Formula & Symmetry & Method & Result \\
\hline
tetragonal Sr2RhCoSi2 & P-4m2 & PBEsol & volume 22.7 Å3/atom \\
rhombohedral V3Mo2 & R-3m & r2SCAN & unit-cell parameter a 4.246 angstrom; length of lattice vector c 13.62 angstrom; density ρ 8.078 g/cm^3; mean NN distance 2.599 angstrom \\